According to AK13, scheelite-type strontium tungstate (+1.5% axial strain in the [110] direction) has a computed Eg of 4.99 eV.
According to r²SCAN, NbWMoS₆ (space group No. 156) (-1.5% axial strain in the [112̄0] direction) has a computed Eg of 0.00 eV.